Simulation summary

1. bare anatase TiO2(101), ordered monolayer of the phosphonic acid C4H11O3P (R-PO(OH)2 → RPO3H* + H*, R = butyl, H* on a surface anion), 2.58 molecules per nm², 1 per cell: optB88-vdW on rev-vdW-DF2 geometries (remark: this kind of calculation missed its lab check; such changes were mostly too negative) change in work function on coating (the step in the vacuum level, with no band bending) -1.33 eV